Computed values

HgAl2Te4 [#82] was studied in r2SCAN+rVV10 and r2SCAN, where its elastic constant (C11) equals 49.2 GPa, its elastic constant (C12) equals 21.7 GPa, its elastic constant (C13) equals 28.3 GPa, its elastic constant (C33) equals 49.3 GPa, its elastic constant (C44) equals 26.7 GPa and its elastic constant (C66) equals 23.2 GPa. ZnSiN2 [I-42d] was studied in r2SCAN, where its elastic constant (C11) equals 330 GPa, its elastic constant (C12) equals 148 GPa, its elastic constant (C13) equals 172 GPa, its elastic constant (C33) equals 313 GPa, its elastic constant (C44) equals 184 GPa and its elastic constant (C66) equals 164 GPa. Within r2SCAN+rVV10 and r2SCAN, WOCl4 [I4] is found to have an elastic constant (C11) of 18.0 GPa, an elastic constant (C12) of 9.9 GPa, an elastic constant (C13) of 8.3 GPa, an elastic constant (C33) of 75.9 GPa, an elastic constant (C44) of 11.0 GPa and an elastic constant (C66) of 14.4 GPa. Within r2SCAN+rVV10 and r2SCAN, ErAgTe2 [#113] is found to have an elastic constant (C11) of 73.3 GPa, an elastic constant (C12) of 35.8 GPa, an elastic constant (C13) of 40.7 GPa, an elastic constant (C33) of 68.2 GPa, an elastic constant (C44) of 29.3 GPa and an elastic constant (C66) of 40.5 GPa. Within r2SCAN, CdZn2S3 [#9] is found to have an elastic constant (C46) of -10.9 GPa. NaLaCoWO6 [#4] was studied in r2SCAN+U and HSE06, where its elastic constant (C46) equals -0.9 GPa. CdBeTe2 [#26] was studied in r2SCAN+rVV10 and r2SCAN, where its elastic constant (C11) equals 78.3 GPa, its elastic constant (C12) equals 35.1 GPa, its elastic constant (C13) equals 25.5 GPa, its elastic constant (C22) equals 87.7 GPa, its elastic constant (C23) equals 32.5 GPa and its elastic constant (C33) equals 102 GPa. Within r2SCAN, LaSnF7 [#4] is found to have an elastic constant (C46) of 2.5 GPa. KB21H18 [#5] was studied in r2SCAN, where its elastic constant (C11) equals 16.5 GPa, its elastic constant (C12) equals 4.2 GPa, its elastic constant (C13) equals 6.7 GPa, its elastic constant (C22) equals 17.4 GPa, its elastic constant (C23) equals 4.6 GPa and its elastic constant (C33) equals 24.3 GPa. ordered Mg0.5Zn0.5Te [#8] was studied in r2SCAN+rVV10 and r2SCAN, where its elastic constant (C44) equals 15.4 GPa, its elastic constant (C55) equals 19.2 GPa, its elastic constant (C66) equals 14.7 GPa, its elastic constant (C15) equals 6.3 GPa, its elastic constant (C25) equals -2.6 GPa and its elastic constant (C35) equals -1.3 GPa. Within r2SCAN+rVV10 and r2SCAN, Mo2Se3S [P-6m2] is found to have an elastic constant (C11) of 197 GPa, an elastic constant (C12) of 49.0 GPa, an elastic constant (C13) of 11.1 GPa, an elastic constant (C33) of 48.1 GPa and an elastic constant (C44) of 15.6 GPa. Cu2ZnSiTe3S [#8] was studied in r2SCAN, where its elastic constant (C11) equals 104 GPa, its elastic constant (C12) equals 28.9 GPa, its elastic constant (C13) equals 50.6 GPa, its elastic constant (C22) equals 112 GPa, its elastic constant (C23) equals 49.9 GPa and its elastic constant (C33) equals 87.2 GPa. Within r2SCAN+rVV10 and r2SCAN, Al2SeS2 [#109] is found to have an elastic constant (C11) of 81.6 GPa, an elastic constant (C12) of 12.0 GPa, an elastic constant (C13) of 15.8 GPa, an elastic constant (C33) of 56.5 GPa, an elastic constant (C44) of 25.1 GPa and an elastic constant (C66) of 13.0 GPa. Within r2SCAN, ZnInON [#29] is found to have an elastic constant (C11) of 202 GPa, an elastic constant (C12) of 120 GPa, an elastic constant (C13) of 93.0 GPa, an elastic constant (C22) of 217 GPa, an elastic constant (C23) of 101 GPa and an elastic constant (C33) of 198 GPa. CaGeSeO6 [P312] was studied in r2SCAN, where its elastic constant (C11) equals 310 GPa, its elastic constant (C12) equals 123 GPa, its elastic constant (C13) equals 59.0 GPa, its elastic constant (C33) equals 153 GPa, its elastic constant (C44) equals 52.5 GPa and its elastic constant (C15) equals -21.0 GPa. Within r2SCAN, LiP5 [Pna21] is found to have an elastic constant (C11) of 85.5 GPa, an elastic constant (C12) of 19.8 GPa, an elastic constant (C13) of 16.6 GPa, an elastic constant (C22) of 56.1 GPa, an elastic constant (C23) of 9.5 GPa and an elastic constant (C33) of 144 GPa. LaInGeS4 [#4] was studied in r2SCAN+rVV10 and r2SCAN, where its elastic constant (C11) equals 53.6 GPa, its elastic constant (C12) equals 11.9 GPa, its elastic constant (C13) equals 14.5 GPa, its elastic constant (C22) equals 48.0 GPa, its elastic constant (C23) equals 4.8 GPa and its elastic constant (C33) equals 36.7 GPa. Within r2SCAN+rVV10 and r2SCAN, Y5AgSe8 [#216] is found to have an elastic constant (C11) of 68.7 GPa, an elastic constant (C12) of 52.3 GPa and an elastic constant (C44) of 19.6 GPa. MgZn3S4 [Pm] was studied in r2SCAN, where its elastic constant (C44) equals 28.4 GPa, its elastic constant (C55) equals 25.7 GPa, its elastic constant (C66) equals 25.3 GPa, its elastic constant (C15) equals 0.0 GPa, its elastic constant (C25) equals 0.3 GPa and its elastic constant (C35) equals -0.4 GPa. half-Heusler ZrCoSb was studied in r2SCAN, where its elastic constant (C11) equals 294 GPa, its elastic constant (C12) equals 72.8 GPa and its elastic constant (C44) equals 73.0 GPa. Within r2SCAN, ordered Ba0.5Sr0.5AgSeF [#99] is found to have an elastic constant (C11) of 103 GPa, an elastic constant (C12) of 31.1 GPa, an elastic constant (C13) of 43.0 GPa, an elastic constant (C33) of 66.9 GPa, an elastic constant (C44) of 30.0 GPa and an elastic constant (C66) of 22.6 GPa. Within r2SCAN+rVV10 and r2SCAN, ordered Sn0.25Ge0.75S [#6] is found to have an elastic constant (C44) of 25.7 GPa, an elastic constant (C55) of 22.1 GPa, an elastic constant (C66) of 40.8 GPa, an elastic constant (C15) of -0.9 GPa, an elastic constant (C25) of 1.2 GPa and an elastic constant (C35) of 1.0 GPa. Within r2SCAN, SrGa2As2O7 [R32] is found to have an elastic constant (C11) of 130 GPa, an elastic constant (C12) of 70.4 GPa, an elastic constant (C13) of 35.6 GPa, an elastic constant (C33) of 94.4 GPa, an elastic constant (C44) of 13.1 GPa and an elastic constant (C14) of 6.5 GPa. CuMgMn3O8 [#8] was studied in r2SCAN+U and HSE06, where its elastic constant (C44) equals 66.3 GPa, its elastic constant (C55) equals 60.9 GPa, its elastic constant (C66) equals 46.2 GPa, its elastic constant (C15) equals -18.4 GPa, its elastic constant (C25) equals 12.6 GPa and its elastic constant (C35) equals 18.8 GPa.